First-principles data

| crystal | symmetry | system | functional | remark | result |
|---|---|---|---|---|---|
| Zr4TeS3 | Pmm2 | - | r2SCAN meta-GGA | doubtful: the cell and its end members may not have kept one structure | energy of mixing from ZrTe and ZrS in the Pnma structure 86.51 meV/atom |
| Ba2Sr2Zn | P4/mmm | - | HSE06 hybrid DFT | doubtful: it includes the strain energy of another functional's geometry | formation energy 0.0 eV/atom |
| chalcopyrite CdGeAs2 | I-42d | -3% uniaxial strain along [110] | GAM | - | energy relative to the unstrained cell 5.747 meV/atom; uniaxial stress, positive in tension -2.167 GPa |
| Ca2Mg3La | P4/mmm | - | SevenNet-0 (machine-learned potential) | - | elastic constant C44 15.58 GPa; Poisson's ratio (Hill average) 0.327; longitudinal speed of sound in a polycrystal 3.943 km/s; transverse speed of sound in a polycrystal 1.998 km/s; elastic Debye temperature 211.8 K |